First-principles data

When CoPtCu₂ intermetallic (space group C2/m) is calculated with r2SCAN, the density of states within about 0.4 eV of the Fermi energy is 0.488 states/eV per atom, the near-E_F spin polarization is -37.01 % and the maximum local spin moment is 2.029 Bohr magnetons. When BaCu₂In intermetallic (space group Pmma) is calculated with PBEsol, the density of states within about 0.4 eV of the Fermi energy is 0.580 states/eV per atom, the Hill shear modulus is 20.01 GPa, the VRH-averaged elastic modulus E is 52.50 GPa, the frequency of the highest optical mode at Γ in the computed cell is 207.8 cm⁻¹, the Poisson's ratio (Voigt–Reuss–Hill average) is 0.312 and the longitudinal acoustic velocity (polycrystalline average) is 3.237 km/s. When calcium iridium rhodium nitride (Ca₂IrRhN₂) (space group Pmmm) is calculated with HSE06, the density of states within about 0.4 eV of the Fermi energy is 0.271 states/eV per atom. We ran WC on Ca5NbO6 (space group C2/m) (+1.2% uniaxial strain along [100]) and found that its density of states within about 0.4 eV of the Fermi energy is 0.476 states/eV per atom. We ran r2SCAN+rVV10 on Sc2ZrInN (space group P4/mmm) and found that its density of states within about 0.4 eV of the Fermi energy is 0.517 states/eV per atom. When NiBiIn4 (space group P4/mmm) is calculated with optPBE-vdW, the density of states within about 0.4 eV of the Fermi energy is 0.514 states/eV per atom. We ran LDA on Au3PO4 (space group P-3m1) and found that its density of states within about 0.4 eV of the Fermi energy is 0.520 states/eV per atom. We ran MS1 on CaZr₂Ir₂ intermetallic (space group Fmmm) and found that its density of states within about 0.4 eV of the Fermi energy is 0.632 states/eV per atom. When CaLa2CSn (space group P4/mmm) is calculated with r2SCAN, the density of states within about 0.4 eV of the Fermi energy is 0.274 states/eV per atom. We ran r2SCAN+SOC on zinc yttrium gallium silicide (Zn₂Y₆Ga₃Si) (space group I4mm) and found that its density of states within about 0.4 eV of the Fermi energy is 0.482 states/eV per atom. When HgSnSeTe (space group P3m1) is calculated with MS-PBEl, the density of states within about 0.4 eV of the Fermi energy is 0.226 states/eV per atom. We ran PBEsol on In5B2Sb7 (space group I-4m2) and found that its density of states within about 0.4 eV of the Fermi energy is 0.171 states/eV per atom. We ran SG4 on WGe₂ (tungsten digermanide) (space group P6₂22) and found that its density of states within about 0.4 eV of the Fermi energy is 0.309 states/eV per atom. We ran HSE06 on Ir₄Pt intermetallic (space group I4/m) and found that its density of states within about 0.4 eV of the Fermi energy is 0.796 states/eV per atom. We ran GAM on CSi3 (space group P3m1) and found that its density of states within about 0.4 eV of the Fermi energy is 0.138 states/eV per atom. We ran LDA on TaAu₄ intermetallic (space group I4/mmm) and found that its density of states within about 0.4 eV of the Fermi energy is 0.445 states/eV per atom. When CoPtNi₄ intermetallic (space group P2/m) is calculated with PBEsol (remark: doubtful: it relaxed to a cell whose proportions differ from the given one's by over 8%), the density of states within about 0.4 eV of the Fermi energy is 1.360 states/eV per atom, the near-E_F spin polarization is -62.32 %, the frequency of the highest optical mode at Γ in the computed cell is 290.2 cm⁻¹ and the maximum local spin moment is 1.777 Bohr magnetons. When vanadium tantalum niobium carbide (VTa₄NbC₆) (space group P3m1) is calculated with HSE06, the density of states within about 0.4 eV of the Fermi energy is 0.289 states/eV per atom. When Ti8Mo2NiPt (space group I4/mmm) is calculated with LDA, the density of states within about 0.4 eV of the Fermi energy is 1.330 states/eV per atom. We ran HSE06 on nickel antimonide (Ni₃Sb) (space group I4/mmm) and found that its density of states within about 0.4 eV of the Fermi energy is 0.464 states/eV per atom. When Ta₂W₂Ti intermetallic (space group P1̄) is calculated with r2SCAN, the density of states within about 0.4 eV of the Fermi energy is 0.992 states/eV per atom and the frequency of the highest optical mode at Γ in the computed cell is 268.4 cm⁻¹. When magnesium copper silver antimonide (Mg₄Cu₃AgSb₄) (space group P4̄3m) is calculated with r2SCAN, the density of states within about 0.4 eV of the Fermi energy is 0.095 states/eV per atom, the Hill shear modulus is 38.18 GPa, the VRH-averaged elastic modulus E is 97.51 GPa, the frequency of the highest optical mode at Γ in the computed cell is 226.7 cm⁻¹, the ΔE_mix vs. F4̄3m MgAgSb and F4̄3m MgCuSb is 5.630 meV atom⁻¹ and the Poisson's ratio (Voigt–Reuss–Hill average) is 0.277. When Ca₂Y₄PtAu₅ intermetallic (space group I4/mmm) is calculated with PBEsol, the density of states within about 0.4 eV of the Fermi energy is 0.586 states/eV per atom, the frequency of the highest optical mode at Γ in the computed cell is 196.1 cm⁻¹ and the ΔE_mix vs. P4/mmm CaY₂Au₃ and P4/mmm CaY₂Pt₃ is -4.448 meV atom⁻¹. We ran r2SCAN+rVV10 on N1 Sc3 Si1 (space group P4/mbm) and found that its density of states within about 0.4 eV of the Fermi energy is 0.670 states/eV per atom. When C1 Ge1 La1 Si1 W2 (space group P4mm) is calculated with MS1, the density of states within about 0.4 eV of the Fermi energy is 0.418 states/eV per atom and the ΔE_mix vs. P4/mmm LaW₂Si₂C and P4/mmm LaW₂Ge₂C is -2.478 meV atom⁻¹. When yttrium tin arsenide (YSnAs₂) (space group P4/mmm) is calculated with HSE06 (remark: doubtful), the density of states within about 0.4 eV of the Fermi energy is 0.279 states/eV per atom. We ran HSE06+D3(BJ) on Pt5 S3 Se5 Te2 (space group P3m1) (at 4 gigapascals) and found that its density of states within about 0.4 eV of the Fermi energy is 0.206 states/eV per atom. We ran rSCAN on Cu₂ZnPd intermetallic (space group Fm3̄m) and found that its density of states within about 0.4 eV of the Fermi energy is 0.308 states/eV per atom. When Mg₂ZnCdIn₂ intermetallic (space group P4̄m2) is calculated with HSE06, the density of states within about 0.4 eV of the Fermi energy is 0.312 states/eV per atom and the frequency of the highest optical mode at Γ in the computed cell is 211.8 cm⁻¹. When Hf2Ti3VIn2C2 (space group Fmmm) is calculated with vdW-DF2, the density of states within about 0.4 eV of the Fermi energy is 0.863 states/eV per atom. We ran LDA on cubic perovskite BaNbO3 (space group Pm-3m) and found that its density of states within about 0.4 eV of the Fermi energy is 0.237 states/eV per atom. We ran r2SCAN+rVV10 on IrCo (space group Fddd) and found that its density of states within about 0.4 eV of the Fermi energy is 1.105 states/eV per atom, its near-E_F spin polarization is -22.77 % and its maximum local spin moment is 1.788 Bohr magnetons.